{"formula": "amorphous indium zinc oxide with an atomic In:Zn ratio of 1:1", "case": "In atom (with a share of the trapped electrons; neighbours O at 2.10, 2.17, 2.24, 2.37 and 2.49 Å; nearest metal In at 3.07 Å; 1.82 Å from the defect) at an O vacancy holding one H (charge -1; as H on metal; the missing O was bonded to 2 In and 1 Zn; nearest metals In at 1.6 Å, In at 1.8 Å, Zn at 2.3 Å, In at 3.2 Å and In at 3.3 Å)", "xc": "LAK ΔSCF on r2SCAN geometries", "remark": "not checked against measurements; a learned potential made the glass; the structure isn't a minimum in HSE06; it may ionize in a larger cell; metals trap two of the electrons, and in HSE06 such forms are almost never as stable as charge +1; without the cell's charged background, about 0.2 eV higher per unit of positive charge", "ΔEB(In 3d) with respect to the pristine-film In average [eV]": -0.03}
{"formula": "amorphous oxide with a metal composition of In:Ga:Zn = 3:1:2", "case": "In atom (neighbours O at 2.11, 2.14, 2.15, 2.22, 2.31 and 2.44 Å; nearest metal Ga at 3.03 Å; 2.78 Å from the defect) at interstitial H (charge +1; as a hydroxyl; nearest metals In at 2.6 Å, In at 2.7 Å, In at 2.8 Å, Ga at 2.8 Å and In at 2.9 Å)", "xc": "r2SCAN ΔSCF", "remark": "not checked against measurements; a learned potential made the glass; without the cell's charged background, about 0.2 eV higher per unit of positive charge", "ΔEB(In 3d) with respect to the pristine-film In average [eV]": 0.33}
{"formula": "amorphous In-Ga-Zn oxide (In:Ga:Zn = 5:1:6)", "case": "In atom (neighbours O at 2.12, 2.14, 2.16, 2.16 and 2.22 Å; nearest metal Zn at 3.05 Å; 2.89 Å from the defect) at interstitial H (charge +1; as a hydroxyl; nearest metals Zn at 2.6 Å, Ga at 2.7 Å, Zn at 2.8 Å, Zn at 2.8 Å and In at 2.9 Å)", "xc": "HSE06 ΔSCF on r2SCAN geometries", "remark": "not checked against measurements; a learned potential made the glass; without the cell's charged background, about 0.2 eV higher per unit of positive charge", "ΔEB(In 3d) with respect to the pristine-film In average [eV]": 1.00}
{"formula": "InGaZnO4 (amorphous, quench rate = 3 K/ps)", "case": "In atom (neighbours O at 2.03, 2.19, 2.24, 2.26, 2.29 and 2.30 Å; nearest metal Zn at 3.21 Å; 2.68 Å from the defect) at interstitial H (charge +1; as a hydroxyl; nearest metals Ga at 2.5 Å, Ga at 2.6 Å, In at 2.6 Å, In at 2.7 Å and In at 2.7 Å)", "xc": "HSE06 ΔSCF on r2SCAN geometries", "remark": "not checked against measurements; a learned potential made the glass; without the cell's charged background, about 0.2 eV higher per unit of positive charge", "ΔEB(In 3d) with respect to the pristine-film In average [eV]": 0.27}
{"formula": "amorphous oxide with a metal composition of In:Ga:Zn = 2:1:1", "case": "In atom (neighbours O at 2.12, 2.14, 2.15, 2.19 and 2.35 Å; H at 1.75 Å; nearest metal Ga at 2.97 Å; 1.75 Å from the defect) at interstitial H (charge -1; as H on metal; nearest metals In at 1.8 Å, In at 1.9 Å, Ga at 2.8 Å, In at 3.4 Å and Ga at 3.5 Å)", "xc": "LAK ΔSCF on r2SCAN geometries", "remark": "not checked against measurements; a learned potential made the glass; usually not the lowest form at this charge; without the cell's charged background, about 0.2 eV higher per unit of positive charge", "ΔEB(In 3d) with respect to the pristine-film In average [eV]": -0.26}
{"formula": "amorphous oxide with a metal composition of In:Ga:Zn = 1:1:2", "case": "In atom (neighbours O at 2.02, 2.06 and 2.06 Å; H at 1.79 Å; nearest metal Ga at 3.16 Å; 1.79 Å from the defect) at an O vacancy holding two H (charge 0; as two H on metals; the missing O was bonded to 1 In, 1 Ga and 2 Zn; nearest metals In at 1.9 Å, Zn at 2.4 Å, Zn at 2.4 Å, Ga at 2.7 Å and Zn at 3.4 Å)", "xc": "r2SCAN ΔSCF", "remark": "not checked against measurements; a learned potential made the glass; includes a lasting rearrangement of the glass", "ΔEB(In 3d) with respect to the pristine-film In average [eV]": 0.59}
{"formula": "amorphous indium zinc oxide with an atomic In:Zn ratio of 1:2", "case": "In atom (neighbours O at 2.06, 2.08, 2.17, 2.20 and 2.23 Å; nearest metal Zn at 2.90 Å), defect-free, quenched sample 2", "xc": "LAK ΔSCF on r2SCAN geometries", "remark": "not checked against measurements; a learned potential made the glass", "ΔEB(In 3d) with respect to the pristine-film In average [eV]": 0.21}
{"formula": "amorphous oxide with a metal composition of In:Ga:Zn = 1:1:4", "case": "In atom (with a share of the trapped electrons; neighbours O at 2.13, 2.13 and 2.14 Å; nearest metal In at 2.76 Å; 3.46 Å from the defect) at interstitial H (charge -1; as a hydroxyl; nearest metals Zn at 2.4 Å, Zn at 2.4 Å, Ga at 3.1 Å, In at 3.4 Å and Ga at 3.4 Å)", "xc": "LAK ΔSCF on r2SCAN geometries", "remark": "not checked against measurements; a learned potential made the glass; metals trap two of the electrons, and in HSE06 such forms are almost never as stable as charge +1; without the cell's charged background, about 0.2 eV higher per unit of positive charge", "ΔEB(In 3d) with respect to the pristine-film In average [eV]": -0.29}
{"formula": "amorphous oxide with a metal composition of In:Ga:Zn = 1:3:2", "case": "In atom (with a share of the trapped electrons; neighbours O at 2.10, 2.13, 2.21 and 2.39 Å; nearest metal In at 2.90 Å; 1.77 Å from the defect) at an O vacancy holding one H (charge -1; as H on metal; the missing O was bonded to 2 In and 1 Ga; nearest metals In at 1.4 Å, In at 1.8 Å, Ga at 2.3 Å, Zn at 3.4 Å and Zn at 3.4 Å)", "xc": "HSE06 ΔSCF on r2SCAN geometries", "remark": "not checked against measurements; a learned potential made the glass; metals trap two of the electrons, and in HSE06 such forms are almost never as stable as charge +1; without the cell's charged background, about 0.2 eV higher per unit of positive charge", "ΔEB(In 3d) with respect to the pristine-film In average [eV]": -0.34}
{"formula": "amorphous In-Ga-Zn oxide (In:Ga:Zn = 4:2:3)", "case": "In atom (with a share of the trapped electrons; neighbours O at 2.06, 2.24 and 2.29 Å; H at 2.13 Å; nearest metal In at 2.75 Å; 1.7 Å from the defect) at an O vacancy holding one H (charge -1; as H on metal; the missing O was bonded to 3 In; nearest metals In at 1.7 Å, In at 2.1 Å, In at 2.3 Å, Ga at 3.0 Å and Zn at 3.1 Å)", "xc": "r2SCAN ΔSCF", "remark": "not checked against measurements; a learned potential made the glass; it may ionize in a larger cell; metals trap two of the electrons, and in HSE06 such forms are almost never as stable as charge +1; without the cell's charged background, about 0.2 eV higher per unit of positive charge", "ΔEB(In 3d) with respect to the pristine-film In average [eV]": -0.39}
{"formula": "amorphous In-Ga oxide (In:Ga = 2:1)", "case": "In atom (with a share of the trapped electrons; neighbours O at 2.10, 2.14, 2.16 and 2.32 Å; nearest metal In at 2.79 Å; 2.38 Å from the defect) at interstitial H (charge -1; as a hydroxyl; nearest metals Ga at 2.4 Å, In at 2.4 Å, Ga at 2.4 Å, In at 2.7 Å and Ga at 2.7 Å)", "xc": "HSE06 ΔSCF on r2SCAN geometries", "remark": "not checked against measurements; a learned potential made the glass; the structure isn't a minimum in HSE06; metals trap two of the electrons, and in HSE06 such forms are almost never as stable as charge +1; without the cell's charged background, about 0.2 eV higher per unit of positive charge", "ΔEB(In 3d) with respect to the pristine-film In average [eV]": -0.10}
{"formula": "bixbyite In2O3", "sg": "Ia-3", "case": "Be substitutional on In, charge -1, on the In site with 6 O at 2.13 to 2.23 Å, atom: In with 6 O at 2.09 to 2.23 Å, 4.1 Å from the defect", "xc": "PBEsol ΔSCF on r2SCAN geometries", "remark": "such values missed their lab check, which had only other elements", "indium 3d core-electron binding energy minus its value at the same site in the defect-free lattice [eV]": -0.66, "In 3d binding energy minus its site-averaged value in the defect-free lattice [eV]": -0.70}
{"formula": "amorphous oxide with a metal composition of In:Ga:Zn = 10:1:1", "case": "In atom (with a share of the trapped electrons; neighbours O at 2.08, 2.11, 2.21 and 2.42 Å; nearest metal In at 2.91 Å; 3.49 Å from the defect) at interstitial H (charge -1; as a hydroxyl; nearest metals Ga at 2.4 Å, In at 2.4 Å, Zn at 2.6 Å, In at 2.8 Å and In at 3.1 Å)", "xc": "r2SCAN ΔSCF", "remark": "not checked against measurements; a learned potential made the glass; metals trap two of the electrons, and in HSE06 such forms are almost never as stable as charge +1; includes a lasting rearrangement of the glass; without the cell's charged background, about 0.2 eV higher per unit of positive charge", "ΔEB(In 3d) with respect to the pristine-film In average [eV]": -0.17}
{"formula": "amorphous oxide with a metal composition of In:Ga:Zn = 3:1:1", "case": "In atom (neighbours O at 2.09, 2.15, 2.17, 2.20 and 2.30 Å; nearest metal In at 3.20 Å), defect-free, quenched sample 3", "xc": "r2SCAN ΔSCF", "remark": "not checked against measurements; a learned potential made the glass", "ΔEB(In 3d) with respect to the pristine-film In average [eV]": 0.43}
{"formula": "amorphous In-Ga-Zn oxide (In:Ga:Zn = 1:2:1)", "case": "In atom (neighbours O at 2.14, 2.15, 2.17, 2.19, 2.34 and 2.36 Å; nearest metal Zn at 2.93 Å), defect-free, quenched sample 2", "xc": "HSE06 ΔSCF on r2SCAN geometries", "remark": "not checked against measurements; a learned potential made the glass", "ΔEB(In 3d) with respect to the pristine-film In average [eV]": 0.04}
{"formula": "Al2O3 on the cation-terminated In0.5Ga0.5As(001) surface", "case": "In atom (bonded to 3 As at 2.68 to 2.75 Å and 1 In at 3.07 Å; 2.1 Å from the defect's centre; 6.8 Å into the In0.5Ga0.5As from the interface) at an As vacancy (charge +1; 7.9 Å into the In0.5Ga0.5As from the interface) in a stack", "xc": "r2SCAN ΔSCF on HSE06 geometries", "remark": "atoms' shifts narrowly missed their lab check; one small model of the interface; the alloy is an ordered stand-in", "In 3d chemical shift relative to the same atom in the absence of the defect [eV]": 0.15}
{"formula": "amorphous indium gallium oxide with an atomic In:Ga ratio of 1:2", "case": "In atom (with a share of the trapped electrons; neighbours O at 2.13, 2.24 and 2.28 Å; nearest metal In at 2.94 Å; 1.91 Å from the defect) at an O vacancy (charge 0; the missing O was bonded to 4 In; nearest metals In at 1.9 Å, In at 2.1 Å, In at 2.2 Å, Ga at 3.3 Å and In at 3.6 Å)", "xc": "r2SCAN ΔSCF", "remark": "not checked against measurements; a learned potential made the glass", "ΔEB(In 3d) with respect to the pristine-film In average [eV]": 0.01}
{"formula": "amorphous indium gallium oxide with an atomic In:Ga ratio of 3:1", "case": "In atom (neighbours O at 2.15, 2.18, 2.23, 2.24, 2.27 and 2.36 Å; nearest metal Ga at 3.22 Å; 2.99 Å from the defect) at interstitial H (charge +1; as a hydroxyl; nearest metals In at 2.6 Å, In at 2.7 Å, In at 2.8 Å, In at 2.9 Å and In at 3.0 Å)", "xc": "HSE06 ΔSCF on r2SCAN geometries", "remark": "not checked against measurements; a learned potential made the glass; includes a lasting rearrangement of the glass; without the cell's charged background, about 0.2 eV higher per unit of positive charge", "ΔEB(In 3d) with respect to the pristine-film In average [eV]": 0.56}
{"formula": "a-HfO2/a-InGaZnO4 stack", "case": "In atom (bonded to 5 O at 2.06 to 2.28 Å; 4.1 Å from the defect's centre; 2.5 Å into the amorphous InGaZnO4 from the interface) at an O vacancy with added H (charge +3; 0.2 Å into the amorphous InGaZnO4 from the interface) in a stack", "xc": "PBEsol ΔSCF on HSE06 geometries", "remark": "atoms' shifts narrowly missed their lab check; one small model of the interface; includes a wider rearrangement of the stack; atoms move off their sites; the passivant doesn't stay bonded at the defect", "In 3d binding energy shift relative to the average inside the defect-free amorphous InGaZnO4 [eV]": 0.45, "initial-state contribution to the In 3d core-level shift relative to the mean line position inside defect-free amorphous InGaZnO4 [eV]": 0.45, "final-state shift ΔEFS(In 3d) vs. the mean line inside a-InGaZnO4 without the defect [eV]": 0.00}
{"formula": "amorphous indium gallium oxide with an atomic In:Ga ratio of 1:1", "case": "random atom, defect-free", "xc": "r2SCAN ΔSCF", "remark": "not checked against measurements; a learned potential made the glass", "mean In 3d binding energy of 8 sites minus that of all In atoms in the defect-free film [eV]": -0.08, "Eb(In 3d, lowest of 8 sites) − Eb(In 3d, defect-free film mean) [eV]": -0.44, "In 3d core-level shift (CLS) from the mean In 3d BE of the defect-free film, maximum across 8 sites [eV]": 0.51, "1σ spread of the In 3d core-level binding-energy shift over 8 sites [eV]": 0.29, "average In 3d binding energy shift of the 3 In atoms coordinated by 5 O, with respect to the In average in the defect-free film [eV]": -0.03, "average In 3d binding energy shift of the 4 In atoms coordinated by 6 O, with respect to the In average in the defect-free film [eV]": -0.02}
{"formula": "amorphous In-Ga-Zn oxide (In:Ga:Zn = 5:1:3)", "case": "In atom (neighbours O at 2.11, 2.14, 2.19, 2.19, 2.23 and 2.35 Å; nearest metal Ga at 3.03 Å), defect-free, quenched sample 1", "xc": "LAK ΔSCF on r2SCAN geometries", "remark": "not checked against measurements; a learned potential made the glass", "ΔEB(In 3d) with respect to the pristine-film In average [eV]": -0.06}
{"formula": "a-Al2O3/a-InGaZnO4 stack", "case": "In atom (bonded to 6 O at 2.06 to 2.33 Å; 3.5 Å from the defect's centre; 4.3 Å into the amorphous InGaZnO4 from the interface) at a Ga vacancy with added 2 H (charge +1; 2.0 Å into the amorphous InGaZnO4 from the interface) in a stack", "xc": "HSE06 ΔSCF", "remark": "atoms' shifts narrowly missed their lab check; one small model of the interface; includes a wider rearrangement of the stack; a lower structure may be missing", "In 3d chemical shift relative to the same atom in the absence of the defect [eV]": -0.29}
{"formula": "amorphous oxide with a metal composition of In:Ga:Zn = 2:1:2", "case": "In atom (with a share of the trapped electrons; neighbours O at 2.15, 2.19, 2.19 and 2.19 Å; nearest metal Zn at 2.76 Å; 1.76 Å from the defect) at an O vacancy (charge 0; the missing O was bonded to 1 In, 1 Ga and 1 Zn; nearest metals Zn at 1.7 Å, In at 1.8 Å, Ga at 2.4 Å, Zn at 2.9 Å and In at 3.2 Å)", "xc": "r2SCAN ΔSCF", "remark": "not checked against measurements; a learned potential made the glass", "ΔEB(In 3d) with respect to the pristine-film In average [eV]": -0.58}
{"formula": "amorphous In-Ga-Zn oxide (In:Ga:Zn = 4:1:1)", "case": "In atom (neighbours O at 2.13, 2.17, 2.18, 2.23, 2.24 and 2.30 Å; nearest metal In at 3.17 Å), defect-free, quenched sample 2", "xc": "r2SCAN ΔSCF", "remark": "not checked against measurements; a learned potential made the glass", "ΔEB(In 3d) with respect to the pristine-film In average [eV]": 0.03}